DFT results

r2SCAN predicts that orthorhombic Ni2Ca3Ge7 [Cmmm] has a unscreened plasma energy of free electrons of 4.70 eV, a least unscreened plasma energy over polarisations of 3.09 eV, a lowest plasmon of 15.47 eV, a plasmonic quality −ε1/ε2 at 633 nm of 0.37, a sunlight absorbed by an opaque piece of 37 % and a daylight through a 10 nm film of 30 %.

HSE06 gives WN [Pnma] a theoretical band gap of 0.00 eV.

r2SCAN predicts that hexagonal gallium selenite [P6_3/m] has an electron density of states mass of 0.62 m_e, an effective density of conduction states at 300 K of 1.2e+19 per cm³, a distance to the next conduction band of 0.36 eV, a hole mass of 12 m_e, a hole density of states mass of 23 m_e and an effective density of valence states at 300 K of 2.8e+21 per cm³.

r2SCAN gives MgAu8Zn2 [C2/m] a permittivity at 633 nm (ε1) of -15 and a permittivity at 633 nm (ε2) of 9.9.

r²SCAN + spin-orbit coupling predicts that Cs2Mg(SeO4)2·6H2O [P21/c] has a valence spin splitting of 0.00 meV, a valence spin splitting coefficient α of 0.00 eV Å, a conduction spin splitting of 0.00 meV and a conduction spin splitting coefficient α of 0.00 eV Å.

r2SCAN gives tetragonal Mn2SmSi2 [I4/mmm] a resistivity times mean free path along worst axis of 25.2 ×10⁻¹⁶ Ω m².

r2SCAN gives SrMg4Ag [Pmma] a field gradient Vzz (Sr) of 2.85 ×10²¹ V/m², a field gradient's asymmetry (Sr) of 0.34, a quadrupole coupling size (Sr) of 21.0 MHz, a highest NQR line (Sr) of 3.47 MHz, a field gradient Vzz (Ag) of 2.83 ×10²¹ V/m² and a field gradient's asymmetry (Ag) of 0.34.

r2SCAN predicts that orthorhombic AuCu2Si [Pmm2] has a unscreened plasma energy of free electrons of 7.30 eV, a least unscreened plasma energy over polarisations of 7.07 eV, a lowest plasmon of 14.83 eV, a plasmonic quality −ε1/ε2 at 633 nm of 1.1, a sunlight absorbed by an opaque piece of 29 % and a daylight through a 10 nm film of 32 %.

r²SCAN+rVV10 predicts that cubic InNaFr2Br6 [Fm-3m] has a shear modulus of 12.5 GPa, a Young's modulus of 31.3 GPa, a Poisson ratio of 0.26, a density of 5.16 g/cm³, a hydrostatic bulk modulus of 21.5 GPa and a universal anisotropy index of 0.13.

r2SCAN gives Heusler Cu2HfAl [Fm-3m] an electrons per atom (filled shells, Cu 3d) of 9.6, a band centre from the Fermi level (filled shells, Cu 3d) of -4.06 eV, an electrons per atom (filled shells, Hf 5d) of 3.4, a band centre from the Fermi level (filled shells, Hf 5d) of -3.13 eV, an electrons per atom (filled shells, Al 3p) of 2.7 and a band centre from the Fermi level (filled shells, Al 3p) of -3.68 eV.

r2SCAN gives Sc4AuSbO [Cmcm] a volume of 19.3 Å³ per atom.

r²SCAN+rVV10 gives cubic Bi2Pd [Fm-3m] a states at Fermi level with spin-orbit coupling of 0.36 per eV per atom.

r2SCAN predicts that BaSn2F10 [C2/c] has an electron density of states mass of 0.68 m_e, an effective density of conduction states at 300 K of 1.4e+19 per cm³, a distance to the next conduction band of 0.75 eV, a hole mass of 17 m_e, a hole density of states mass of 14 m_e and an effective density of valence states at 300 K of 1.3e+21 per cm³.

r2SCAN gives BiAm3O3 [C2/m] a net magnetic moment of 2.64 μB per atom.

r2SCAN gives tetragonal RhFeTi6 [I4/mmm] a wavelength (dip in reflectance) of 460 nm and a reflectance (dip in reflectance) of 52 %.

r2SCAN predicts that monoclinic Ga2Pd4Ca3 [C2/m] has a mean Bader basin volume (Ca) of 14.7 Å³, a mean Bader basin volume (Pd) of 26.0 Å³ and a mean Bader basin volume (Ga) of 20.5 Å³.

r²SCAN+U gives monoclinic V2NpO6 [C2/m] a volume of 11.8 Å³ per atom.

r2SCAN predicts that Hf2Zr2C3 [C2/m] has a mean interband ε2 from 800 to 2500 nm of 17.

r²SCAN + spin-orbit coupling gives orthorhombic Ni2FeTi3 [Cmmm] a magnetic anisotropy constant of 0.065 MJ/m³ and a magnetic anisotropy energy of 0.032 meV per magnetic atom.

r²SCAN+rVV10 gives rhombohedral U3NaRb3S8 [R-3m] a hole mass (in the ab plane) of 6.5 m_e.

r2SCAN predicts that cubic AlY3 [Pm-3m] has an elastic constant (C11) of 84.1 GPa, an elastic constant (C12) of 31.2 GPa and an elastic constant (C44) of 37.1 GPa.

r2SCAN gives Mg6ScS8 [Fm-3m] an absorption of a small sphere in water (400 to 700 nm) of 0.68 μm²/μm³ and an absorption of a small sphere in water (700 to 1350 nm) of 12 μm²/μm³.

r2SCAN predicts that orthorhombic CeTl2F6 [Immm] has an electron density of states mass of 24 m_e, an effective density of conduction states at 300 K of 3e+21 per cm³, a distance to the next conduction band of 0.09 eV, a hole mass of 2.9 m_e, a hole density of states mass of 5.4 m_e and an effective density of valence states at 300 K of 3.2e+20 per cm³.

r2SCAN predicts that monoclinic Au2Pd5La4 [P2/m] has a mean Bader basin volume (La) of 21.6 Å³, a mean Bader basin volume (Pd) of 23.5 Å³ and a mean Bader basin volume (Au) of 26.1 Å³.

r2SCAN gives tetragonal Sn6InCo4 [I-42m] a unscreened plasma energy of free electrons of 3.16 eV, a lowest plasmon of 14.54 eV, a sunlight absorbed by an opaque piece of 49 %, a daylight through a 10 nm film of 20 %, a width of hyperbolic range of 0.00 eV and a mean interband ε2 from 800 to 2500 nm of 20.

r2SCAN predicts that hexagonal Sn3Zr5S [P6_3/mcm] has a nearest neighbours (Zr–S) of 2.63 Å, a nearest neighbours (Zr–Sn) of 2.98 Å and a nearest neighbours (Zr–Zr) of 2.99 Å.

r2SCAN gives tetragonal PtNi2Zr [P4/mmm] a plasma frequency of 2.44 eV, a rms Fermi velocity of 2.88 ×10⁵ m/s, a resistivity times mean free path of 42.6 ×10⁻¹⁶ Ω m², a lowest plasma frequency of 2.16 eV, a highest plasma frequency of 2.57 eV and a resistivity times mean free path along best axis of 35.1 ×10⁻¹⁶ Ω m².

r2SCAN gives orthorhombic Ag2Mg10Ca [Fmmm] an interband ε2 (0.5 eV) of 138, an interband ε2 (0.75 eV) of 65, an interband ε2 (1 eV) of 34, an interband ε2 (1.25 eV) of 26, an interband ε2 (1.5 eV) of 20 and an interband ε2 (2 eV) of 14.

r2SCAN predicts that rhombohedral Cu3Li2SbO8 [R-3] has a formation energy of -1.22 eV per atom.

r2SCAN predicts that tetragonal Pt14PdV [P4/mmm] has a plasma frequency of 5.03 eV, a rms Fermi velocity of 3.17 ×10⁵ m/s, a resistivity times mean free path of 7.02 ×10⁻¹⁶ Ω m², a lowest plasma frequency of 4.60 eV, a highest plasma frequency of 5.23 eV and a resistivity times mean free path along best axis of 6.65 ×10⁻¹⁶ Ω m².

r²SCAN+U gives monoclinic NiNa2Cl2F2 [C2/m] an electron density of states mass of 8.4 m_e, an effective density of conduction states at 300 K of 6.1e+20 per cm³, a distance to the next conduction band of its spin of 0.56 eV, a distance to the conduction bottom of the other spin of 1.77 eV, a hole mass of 1.4 m_e and a hole density of states mass of 2.1 m_e.

r2SCAN predicts that tetragonal Al3MgY4 [P4/mmm] has an electrons per atom (filled shells, Y 4d) of 2.3, a band centre from the Fermi level (filled shells, Y 4d) of -1.77 eV, an electrons per atom (filled shells, Al 3p) of 2.3 and a band centre from the Fermi level (filled shells, Al 3p) of -2.01 eV.